Calculated properties

Al7As6GaSb2 in Pmm2 was studied in HSE06, where its average nearest-neighbor distance around Sb (CN = 4) equals 2.599 angstrom.

Al3As2GaPSb in Pm was studied in r²SCAN, where its average nearest-neighbor distance around Sb (CN = 4) equals 2.615 angstrom and its average nearest-neighbor distance around P (CN = 4) equals 2.409 angstrom.

InGaAl2P2Sb2 in Cm was studied in r²SCAN, where its average nearest-neighbor distance around Sb (CN = 4) equals 2.665 angstrom.

Within r²SCAN, Mo3P6Sb2W in Cm is found to have an average nearest-neighbor distance around Sb (CN = 4) of 2.646 angstrom.

BiBrClO4SbSr2 in Pm was studied in HSE06, where its average nearest-neighbor distance around Sb (CN = 4) equals 2.117 angstrom and its average nearest-neighbor distance around Bi (CN = 4) equals 2.203 angstrom.

Within r²SCAN, As3Be2SbSiSn in P1 is found to have an average nearest-neighbor distance around Sb (CN = 4) of 2.550 angstrom.

AsO8SbSrZr in Cm was studied in HSE06, where its average nearest-neighbor distance around Sb (CN = 4) equals 1.861 angstrom.

Within GGA-PBEsol, Cs2Fe4P3Sb in Amm2 is found to have an average nearest-neighbor distance around Sb (CN = 4) of 2.470 angstrom.